crystal; system; theory; minimum internuclear distance r_min(Sb–I) [Å]
gaseous SbI3⁺; doublet, rearranged, cation of: antimony triiodide; ωB97X-D3(BJ); 2.603